DFT results

CdMgSe2 in Cmc21 by HSE12s => calculated band gap 1.6 eV
zinc sulfide in P3m1 by HSE06 => calculated band gap 3.4 eV; vs measured: ZnS (phase not stated): band gap = 3.6 eV (bulk)
Sc3In3SnSe8 in R-3m by HSE06 => calculated band gap 0.0 eV
In2SnGeGa2Te6 in Amm2 by HSE06 => calculated band gap 0.0 eV
CdSc2S4 in R-3m by vdW-DF-C09 => calculated band gap 1.9 eV; vs measured: CdSc2S4 (spinel, Fd-3m): band gap = 2.3 eV
Ga2CrTeO8 in Cmmm by HSE06 => calculated band gap 2.1 eV
Hg3STe2 in P3m1 by M06-SX => calculated band gap 0.0 eV
Sr2HfNiO6 in Fm-3m by HSE06 => calculated band gap 2.1 eV
In2AlP2As in P3m1 by HSEsol => calculated band gap 1.3 eV
C12Cl8N4S2 in C2/m by HISS+SOC => calculated band gap 1.4 eV
CH7N7O4 in Pc, biaxially strained by +3.6% in the (001) plane, cell otherwise fixed by r2SCAN+D4 => calculated band gap 3.0 eV
HfMo6P4 in P-6m2 by HSE06 => calculated band gap 0.0 eV